Computed values

Task: estimate the PET-OMat-S (machine-learned potential) result for Mo<sub>4</sub>CrNb<sub>3</sub> in P4/mmm, #123.
Answer: B<sub>0</sub> 222 GPa

Task: estimate the GGA-PBEsol result for TaNi2Si3 in P-4m2.
Answer: B<sub>0</sub> 167 GPa